| Formula | Symmetry | Theory | Result | experiment |
|---|---|---|---|---|
| MgAl₂GeP₄ | Pmn2₁ | HSE | theoretical least direct gap 2.49 eV; theoretical band gap with spin-orbit coupling 2.04 eV | - |
| TlInCl₂ | P2₁3 | HSE | theoretical least direct gap 2.84 eV | - |
| Gd₃TiO₅N | Cmc2₁ | HSE | theoretical least direct gap 4.52 eV; theoretical band gap with spin-orbit coupling 4.34 eV; density 7.20 g/cm³; energy above competing phases 34 meV/atom | - |
| BiCu₃Al₄O₁₂ | Im3̄ | HSE | theoretical least direct gap 2.59 eV | - |
| CuPS | Pna2₁ | HSE | theoretical least direct gap 1.64 eV | - |
| LiBaP | P6₃/mmc | HSE | theoretical least direct gap 1.69 eV; theoretical band gap with spin-orbit coupling 1.65 eV | - |
| BaMg₂AlSb₃ | C2/m | HSE | theoretical least direct gap 1.59 eV; theoretical band gap with spin-orbit coupling 1.14 eV | - |
| CuAl₃O₆ | Pna2₁ | HSE | theoretical least direct gap 2.35 eV | - |
| Sr₃Ga₃Sn₂TaO₁₄ | P321 | HSE | theoretical least direct gap 4.52 eV; theoretical band gap with spin-orbit coupling 4.48 eV; density 5.63 g/cm³; energy above competing phases 91 meV/atom | - |
| K₄Bi₂Si₂O₇(CO₃)₂ | R3̄m | HSE | theoretical least direct gap 5.23 eV | - |
| Y₅ThO₉ | C2/m | r²SCAN | theoretical least direct gap 0.81 eV; theoretical band gap with spin-orbit coupling 0.26 eV | - |
| CsK₂B₆O₁₀Br | Cm | PBE0 | theoretical least direct gap 7.20 eV; theoretical band gap with spin-orbit coupling 7.13 eV; density 3.13 g/cm³ | - |
| cadmium telluride (CdTe) | Pnnm | HSE | theoretical least direct gap 1.61 eV | CdTe (F-43m): band gap 1.5 eV (bulk) |
| HfTi₃O₈ | P1̄ | HSE | theoretical least direct gap 4.85 eV | - |
| Sr3AcMnFeTi2O12 | I41/amd | HSE | theoretical least direct gap 3.24 eV | - |
| Rb₂WSiN₄ | F4̄3m | r²SCAN | theoretical least direct gap 3.29 eV | - |